CuGa7As6Te2 in P-4m2
functional: r²SCAN
r2SCAN-calculated ε_inf: 12.29

BiInS2 in P21/m
functional: r2SCAN+rVV10
formation energy: -0.6 eV/atom

Sc4CoNi2 in I4/mmm, (001) face, slab: large
functional: r²SCAN
ΔE_F* (r2SCAN): -2.862 eV

Mg32WPt16Sn15 in Fmm2
functional: r²SCAN
formation energy: -0.5 eV/atom

Hg3SiS2F6 in P-3m1
functional: r2SCAN+rVV10
mass per unit volume: 6.59 g/cm³
decomposition energy (negative if stable): 53 meV atom⁻¹
cohesive energy of the solid: 3.53 eV/atom
experimental value: Hg3SiS2F6 (β, hexagonal): density = 6.73 g/cm³ (direct experimental density)

Lu4MnS7 in C2/m
functional: HSE
calculated lowest direct bandgap: 1.71 eV

Au2Be in I4/mmm
functional: r2SCAN with the RPA's correction
RPA-corrected average energy of a set of vacancies: 0.78 eV

L21 ScCu2Al, (110) face
functional: r²SCAN
DFT-r2SCAN H2O adsorption energy: -1.02 eV
DFT-r2SCAN NH3 adsorption energy: -1.20 eV
r2SCAN adsorption energy difference (H2O minus NH3): 0.18 eV